We ran r²SCAN+rVV10 on a C(111) [Fd-3m]/Si(111) [Fd-3m] stack, lattice match 2 and found that its shortest nearest-neighbour distance across the interface is 1.94 angstrom.

When Pm-3m LaB6(111) on P-3m1 BaMg2As2(0001) is calculated with r²SCAN+rVV10, the shortest nearest-neighbour distance across the interface is 2.36 angstrom and the dipole-induced potential shift at the interface is 0.590 eV.

We ran r²SCAN+rVV10 on a ScPt(110) [Pm-3m]/Na2O(110) [Fm-3m] stack, lattice match 4 and found that its shortest nearest-neighbour distance across the interface is 1.99 angstrom and its dipole-induced potential shift at the interface is 2.46 eV.

We ran r²SCAN+rVV10 on Fm-3m LiF(100) on F-43m BP(100) and found that its shortest nearest-neighbour distance across the interface is 2.84 angstrom.

When a MgTi2O5(001) [Cmcm]/Si(100) [Fd-3m] stack is calculated with r²SCAN+rVV10, the shortest nearest-neighbour distance across the interface is 1.62 angstrom.

When C2/m Pt3Si(11-1) on Pnna SnWO4(010) is calculated with r²SCAN+rVV10, the shortest nearest-neighbour distance across the interface is 2.62 angstrom and the dipole-induced potential shift at the interface is 0.958 eV.

When a Pd2B(101) [Pnnm]/BaZnO2(0001) [P3121] stack is calculated with r²SCAN+rVV10, the shortest nearest-neighbour distance across the interface is 1.31 angstrom and the dipole-induced potential shift at the interface is 1.52 eV.

We ran r²SCAN+rVV10 on a MnAl(001) [P4/mmm]/ZnAl2O4(110) [Fd-3m] stack, lattice match 2 and found that its shortest nearest-neighbour distance across the interface is 2.04 angstrom and its dipole-induced potential shift at the interface is -0.608 eV.

When a LaS(100) [Fm-3m]/Sc2C(0001) [P-3m1] stack is calculated with r²SCAN+rVV10, the shortest nearest-neighbour distance across the interface is 2.74 angstrom and the contact potential difference Φ(LaS) − Φ(Sc2C) is -2.25 eV.

When a Zr3Al3C5(0001) [P63/mmc]/Si2N2O(010) [Cmc21] stack is calculated with r²SCAN+rVV10, the shortest nearest-neighbour distance across the interface is 1.80 angstrom and the dipole-induced potential shift at the interface is -2.10 eV.

We ran r²SCAN+rVV10 on a TiRu(100) [Pm-3m]/4H SiC(10-10) stack and found that its shortest nearest-neighbour distance across the interface is 2.04 angstrom and its dipole-induced potential shift at the interface is -0.677 eV.

We ran r²SCAN+rVV10 on a MoO2(100) [P42/mnm]/Sr3Sn2O7(100) [Cmcm] stack and found that its shortest nearest-neighbour distance across the interface is 2.59 angstrom and its dipole-induced potential shift at the interface is 2.00 eV.

We ran r²SCAN+rVV10 on a Pt3Te4(0001) [R-3m]/KLuS2(0001) [R-3m] stack and found that its shortest nearest-neighbour distance across the interface is 3.58 angstrom and its dipole-induced potential shift at the interface is 2.86 eV.

When a WC(10-11) [P-6m2]/Cu2SiSe3(010) [Cc] stack is calculated with r²SCAN+rVV10, the shortest nearest-neighbour distance across the interface is 2.03 angstrom and the dipole-induced potential shift at the interface is -0.792 eV.

When a Hf3Te2(001) [I4/mmm]/BN(0001) [P63/mmc] stack is calculated with r²SCAN+rVV10, the shortest nearest-neighbour distance across the interface is 3.60 angstrom and the dipole-induced potential shift at the interface is 0.213 eV.

When an Au(110) [Fm-3m]/RbHoS2(10-14) [R-3m] stack is calculated with r²SCAN+rVV10, the shortest nearest-neighbour distance across the interface is 2.42 angstrom and the dipole-induced potential shift at the interface is 1.98 eV.

When an Au(100) [Fm-3m]/Y6WO12(11-20) [R-3] stack, lattice match 2 is calculated with r²SCAN+rVV10, the shortest nearest-neighbour distance across the interface is 2.16 angstrom and the dipole-induced potential shift at the interface is 1.94 eV.

We ran r²SCAN+rVV10 on an Ar(111) [Fm-3m]/Si(111) [Fd-3m] stack, lattice match 4 and found that its shortest nearest-neighbour distance across the interface is 3.95 angstrom.

We ran r²SCAN+rVV10 on a Sc3InN(100) [Pm-3m]/PtGeSe(010) [Pca21] stack and found that its shortest nearest-neighbour distance across the interface is 2.64 angstrom and its dipole-induced potential shift at the interface is -2.18 eV.

We ran r²SCAN+rVV10 on a TaMoN(001) [P4/nmm]/FeSi(100) [P213] stack and found that its shortest nearest-neighbour distance across the interface is 1.97 angstrom and its dipole-induced potential shift at the interface is -1.84 eV.

We ran r²SCAN+rVV10 on a Ta(111) [Im-3m]/Cs2SnCl6(111) [Fm-3m] stack, lattice match 3 and found that its shortest nearest-neighbour distance across the interface is 2.41 angstrom and its dipole-induced potential shift at the interface is 0.358 eV.

When Pm-3m SmRh(100) on Pnnm InS(010), fit 2 is calculated with r²SCAN+rVV10, the shortest nearest-neighbour distance across the interface is 2.27 angstrom and the dipole-induced potential shift at the interface is -1.67 eV.

When a C(110) [Fd-3m]/TbNiSb(110) [F-43m] stack is calculated with r²SCAN+rVV10, the shortest nearest-neighbour distance across the interface is 2.09 angstrom.

We ran r²SCAN+rVV10 on a ZrB12(110) [Fm-3m]/Na2S5(011) [Pnma] stack and found that its shortest nearest-neighbour distance across the interface is 1.81 angstrom and its dipole-induced potential shift at the interface is -0.311 eV.